Calculated properties

According to HISS, O interstitial in amorphous In-Ga-Zn-O (In:Ga:Zn = 2:1:2) (where the defect of charge 0 is a peroxide species, first O coordinated to Zn at 1.95 Å and In at 2.14 Å, second to In at 2.17 and 2.34 Å) (remark: a learned potential made the glass; not checked against measurements, and a related check on crystals missed; a single hole may be bound too weakly; one site in one model) has a correlation energy U of -0.88 eV. At the r2SCAN level, TaAl<sub>3</sub> (I4/mmm, no. 139) (D0₂₂ structure, compressive loading in the [100] direction, remaining stresses relaxed) shows a σ<sub>true</sub> (compression positive) at compressive strain ε = 0.8% of 1.81 GPa, a σ<sub>true</sub> (compression positive) at compressive strain ε = 2% of 4.56 GPa, a σ<sub>true</sub> (compression positive) at compressive strain ε = 4% of 9.21 GPa, a σ<sub>true</sub> (compression positive) at compressive strain ε = 6% of 13.8 GPa, a σ<sub>true</sub> (compression positive) at compressive strain ε = 8% of 17.8 GPa and a σ<sub>true</sub> (compression positive) at compressive strain ε = 10% of 20.9 GPa. According to LAK with a full core hole on r2SCAN geometries, an O atom (neighbours Zn at 2.05 Å (which has 4 O), Zn at 2.06 Å (4 O), In at 2.14 Å (6 O), In at 2.16 Å (6 O)) in amorphous In-Ga-Zn oxide (In:Ga:Zn = 2:1:3) (defect-free, quenched sample 4, 1 eV broadening, energy scale calibrated to ZnO's measured peak) (remark: not checked against measurements; a learned potential made the glass) has an O K-edge σ<sub>abs</sub> at peak 1 of 3 of 1.01 Mb, an O K-edge absorption cross section at the 2nd of 3 peaks of 0.88 Mb and a photoabsorption cross-section σ at the 3rd of 3 O K-edge peaks of 0.47 Mb. According to BEEF-vdW + harmonic transition-state theory on rescaled rev-vdW-DF2 geometries and vibrations, the inward P diffusion step at the Ti<sub>5</sub>Si<sub>3</sub>(0001) surface terminated by Si and Ti (2.1 P atoms/nm², from the lowest-energy site within 2.15 Å below the surface to the lowest-energy site at a depth of 2.15–4.3 Å) (remark: not checked against measurements) has a lg(k/s⁻¹) at 200 °C of -23.5, a lg(k/s⁻¹) at 300 °C of -17.1 and a lg(k/s⁻¹) at 400 °C of -12.7.